Calculated properties

* rhombohedral Bi2Te3 in R-3m, interstitial Pt: r²SCAN+rVV10 Bader charge of the Pt atom (defect charge 0) -0.55 e
* monoclinic Al<sub>7</sub>BN<sub>8</sub> in Cm, monoclinic, platinum substituting for aluminum (Pt<sub>Al</sub>), ordered alloy, Wyckoff position 4b, coordinated by 4 N at an average distance of 1.90 Å: DFT (r2SCAN) (remark: this charge state isn't settled) Bader charge of the Pt atom (defect charge +3) 1.10 e